Calculated properties

- Ca2Cd3O5 (C2/m): r²SCAN b-axis hole effective mass 0.70 m₀, mh* at 22° from [101] 5.2 m₀, mh* at 22° from [10−1] 29 m₀